Calculated properties

Calculations on wurtzite AlN alloyed with Ga and La at 16.7% and 16.7% of the cation sites, respectively (zero stress, single Al₃₂Ga₈La₈N₄₈ SQS, homogeneous polarization switching via the nonpolar h-BN-like phase) with LDA (remark: not checked against measurements) yield a switching barrier of 302.0 meV per formula unit, an energy of the reversed state relative to the start, with the dopants left in place of 5.7 meV per formula unit and a spontaneous polarization (half the charge switched along c) of 123.0 μC/cm².